Hf5Zn3 (P4/mmm) by r²SCAN -> crystal density 11.86 g cm⁻³, energy relative to the most stable decomposition products 2 meV/atom, cohesion energy 4.74 eV/atom, density of states at the Fermi level 0.58 per eV per atom
Rh5Al2Si (Pbam) by r²SCAN -> heat of formation -0.88 eV/atom
Bi2AsS2 (C2/m) by r²SCAN -> abs(Ec↑ − Ec↓) 0.00 eV, energy of the next band above the CBM at the same k-point, relative to the CBM 0.62 eV, minimum splitting between the top two valence bands near the VBM 0.25 eV, effective hole mass mh* along the direction of smallest mass 0.20 m₀, effective hole mass mh* along the direction of largest mass 0.50 m₀, splitting between the spin-up and spin-down valence band maxima 0.00 eV
ZrNbB2 (Amm2) by r²SCAN -> crystal density 6.86 g cm⁻³, energy relative to the most stable decomposition products 46 meV/atom, cohesion energy 6.89 eV/atom, density of states at the Fermi level 0.35 per eV per atom
La2Al7 (C2/m) by r²SCAN -> total magnetic moment per atom 0.00 μ_B/atom
chalcopyrite-type BeSiP2 by r²SCAN -> total magnetic moment per atom 0.00 μ_B/atom
Mn5Co3(201) slab (Cmmm) by r²SCAN -> surface energy 2.20 J/m^2
MoPt2(015) slab (Immm) by r²SCAN -> electron work function 5.19 eV
La2IrPd3Ge4 (P4mm) by r²SCAN -> heat of formation -0.88 eV/atom
AlTaO4 (aluminum orthotantalate) (C2/m), zinc at an interstitial site (Zn_i) by r²SCAN, against HSE06's band edges -> position of the defect's donor level below E_CBM 1.76 eV, depth ΔE of the deepest defect level from the closer of Ec and Ev 1.76 eV
BaB6 (barium boride) (Pm-3m), (211) surface plane by r²SCAN -> surface energy 2.22 J/m^2
AgAuSe (Cmcm) by r²SCANh -> calculated smallest direct band-gap energy Eg,dir 1.27 eV, crystal density 8.88 g cm⁻³, energy relative to the most stable decomposition products 11 meV/atom
Hf2NiP(111) slab (P21/m), nonmagnetic calculation by r²SCAN -> surface energy 1.86 J/m^2
Ba2Hf7O16 (R-3) by r²SCAN -> electronic dielectric permittivity εel (r2SCAN meta-GGA) 4.36
ThAu2 (P6/mmm) by r²SCAN+rVV10 -> heat of formation -0.76 eV/atom
BaSbF5 (Pbcm) by r²SCAN -> shear modulus G 18 GPa, Young's modulus 45 GPa